Simulation summary

| Compound | Space group | Case | Theory | Lowest of the three local vibrational mode energies of I (host atoms fixed) [meV] | Second-lowest of the three local vibrational mode energies of I (host atoms fixed) [meV] | Energy of the highest of the three local vibrational modes of I in a frozen host lattice [meV] |
|---|---|---|---|---|---|---|
| tetragonal CuAl2 | I4/mcm, #140 | one I atom captured by the Al monovacancy, I coordination: 4 Cu + 11 Al | r2SCAN meta-GGA | 11 | 14 | 15 |